We ran r²SCAN on Au4SnSb [C2/m] and found that its mean Bader charge (Au) is -0.39 e, its mean Bader charge (Sn) is 0.85 e and its mean Bader charge (Sb) is 0.71 e. We ran r²SCAN on Cu5Au6As [Immm] and found that its nearest neighbours (Cu–Au) is 2.62 Å and its nearest neighbours (Au–As) is 2.83 Å. We ran r²SCAN on MnIr6In5 [Cmmm] and found that its volume is 16 Å³ per atom. We ran r2SCAN+U on BiSnMoO6 [P42nm] and found that its bulk modulus is 173 GPa.